optB86b-vdW on r2SCAN geometries run on TaN (tantalum nitride) in P-6m2, solute V atoms, chemical potentials bounded by the elemental phases or spontaneous vacancy formation, competing compounds not considered (remark: not checked against measurements) finished: activation energy for interstitial diffusion at equilibrium under Ta-rich conditions, referenced to the most stable site = 11.84 eV, activation energy for interstitial diffusion at equilibrium under N-rich conditions, referenced to the most stable site = 14.51 eV
ωB97M-V//ωB97X-D3(BJ) run on the gas-phase insertion BCl3 + SiHCl → BCl2SiHCl2 finished: ΔHr(T = 298 K) = -182.4 kJ mol⁻¹, reaction Gibbs energy ΔrG at 100 °C and 1 bar = -127.4 kJ mol⁻¹, reaction Gibbs energy ΔrG at 200 °C and 1 bar = -111.9 kJ mol⁻¹, reaction Gibbs energy ΔrG at 300 °C and 1 bar = -96.3 kJ mol⁻¹, reaction Gibbs energy ΔrG at 400 °C and 1 bar = -80.9 kJ mol⁻¹
DFT (PBEsol) run on Hf segregated at the Σ9 (221)[1-10] symmetric tilt grain boundary in fcc Cu, solute coverage of one atom per 0.77 nm² (remark: only its sign in r2SCAN was checked against measurements) finished: Rice-Wang strengthening energy per solute atom (positive = strengthening, negative = embrittling), solute in its most stable site on either fracture surface = 0.24 eV
r2SCAN meta-GGA run on Si (silicon) in Fd-3m, indium impurity on silicon site at an intrinsic (vacancy-type) Frank partial dislocation, Burgers vector 1/3⟨111⟩, line along ⟨110⟩, fault plane (111), core structure: 5/7 ring, with every atom fourfold, one defect per 15.4 Å of line (remark: this method missed its lab check) finished: binding energy to the dislocation (positive = attractive) for a mid-gap Fermi level, charge state +1 at the core and -1 in the bulk = 1.07 eV, binding energy to the dislocation in charge state 0 (positive = attractive) = 1.37 eV, binding energy to the dislocation in charge state -1 (positive = attractive) = 1.01 eV